At the LAK on r²SCAN geometries level, an O atom (neighbours Ga at 1.86 Å (which has 3 O), Ga at 1.93 Å (5 O), Ga at 1.95 Å (6 O); 2.8 Å from the defect) at an O vacancy holding one H (charge 0; as H on metal; the missing O was bonded to 3 Ga; nearest metals Ga at 1.7 Å, Ga at 1.8 Å, Ga at 1.9 Å, Ga at 3.3 Å and Ga at 3.3 Å) in amorphous Ga₂O₃ (remark: a learned potential made the glass; this form is never the stable one in HSE06) shows a net s spin on the atom (in its PAW sphere) of 0.008 electrons and a net p spin on the atom (in its PAW sphere) of 0.073 electrons.
At the HSE06 on r²SCAN geometries level, an O atom (bonded to 2 In, 1 Ga and 1 Zn; 3.92 Å from the defect) at interstitial H (charge +1; as a hydroxyl; nearest metals In at 2.5 Å, Zn at 2.7 Å, In at 2.8 Å, Ga at 2.9 Å and In at 3.1 Å) in amorphous 2:1:2 indium-gallium-zinc oxide (remark: such values missed their lab check; a learned potential made the glass; the sign means little, as η is near 1) shows a quadrupole coupling C_Q of ¹⁷O of 3.20 MHz.
According to GGA-PBEsol, Mn at the Σ9 (114)[1-10] symmetric tilt grain boundary in bcc Mo (1.19 solute atoms per nm²) (remark: the same calculation in r2SCAN missed its lab check) has a segregation energy from its most stable site in bulk Mo (negative if bound) (most stable site) of -1.14 eV.
According to HSE, a Ge dangling bond with two Ge back bonds and one O back bond near the Ge(001)/Al₂O₃ interface after H addition (0.8 Å into the Ge from interface 1, the upper (001) face of Ge against Al2O3) (remark: one site in one model; a lower structure may be missing; not checked against measurements) has a binding energy (positive if bound) relative to a free H atom (charge 0 before and after) of 3.10 eV, a binding energy (positive if bound) relative to a free H atom (Fermi level at the VBM of Ge) of 3.10 eV, a binding energy (positive if bound) relative to a free H atom (Fermi level at mid-gap of Ge) of 2.87 eV and a binding energy (positive if bound) relative to a free H atom (Fermi level at the CBM of Ge) of 2.53 eV.
According to transition-state theory on rev-vdW-DF2//r²SCAN+rVV10, the reaction C4H12NOSi* + H2 → C4H13NOSi + H* at a full inhibitor layer of bis(dimethylamino)dimethylsilane (bound by SiMe2(NMe2)2 + H* → SiC4H12N* + C2H7N; 3.1 per nm²) on amorphous Ta2O5 with 4.7 OH per nm² (1.27 nm² cell, gas at 10 Pa) (remark: r2SCAN+rVV10 missed its lab check on layers' densities and losses; an unconfirmed saddle; one patch of a glass that a learned potential made; the slab has a lower form; with estimated vibrations) has a Arrhenius activation energy of the reaction from the adsorbed state (250 °C) of 1.68 eV, a log10 of the rate constant of the reaction from the adsorbed state in s⁻¹ (250 °C) of -5.9, a log10 of the reverse rate constant in s⁻¹ (250 °C) of 11.9 and a log10 of the reaction probability per collision (250 °C) of -17.8.
According to r²SCAN+rVV10, an F atom (in F5Mo; bonded to Mo, and to Al of the surface; one of 4 alike) of the adsorbed product of the step MoF6 → MoF5* + F* on bare (111)-oriented aluminum surface (coverage 0.91 per nm²) (remark: the product may have lower forms) has a bond length F-Mo of 2.11 Å, a bond length F-Al (to the surface) of 1.82 Å and a height above the adsorbate-free surface's top heavy atom of 2.2 Å.
At the binary-encounter-Bethe (BEB) theory on Hartree-Fock orbitals with an ωB97M-V threshold level, gaseous AsMe2(SMe) (name: (methanethiolato)dimethylarsine) (remark: not checked against measurements) shows an electron-impact ionization rate coefficient (Maxwellian electrons, kT = 2 eV) of 7.6e-16 m³/s, an electron-impact ionization rate coefficient (Maxwellian electrons, kT = 3 eV) of 5e-15 m³/s, an electron-impact ionization rate coefficient (Maxwellian electrons, kT = 5 eV) of 2.8e-14 m³/s and an electron-impact ionization rate coefficient (Maxwellian electrons, kT = 10 eV) of 1.3e-13 m³/s.
According to CCSD(T)//ωB97X-D3(BJ), gaseous AlH2(NHtBu) (name: (tert-butylamido)dihydridoaluminium) (remark: not checked against measurements; the ion is at best metastable) has an adiabatic electron affinity of -0.08 eV and an anion vertical detachment energy of 0.60 eV.